First-principles data

crystal, space group, theory, bulk elastic modulus [GPa]
Ni6SnSb, "Pmmn, #59", r2SCAN, 187
LiSrGaAl2N4, "P-1, #2", r2SCAN, 134
Sc6V24C25, "C2/m, #12", r2SCAN, 216
Cr(HF2)3, R-3, r2SCAN+U+rVV10, 18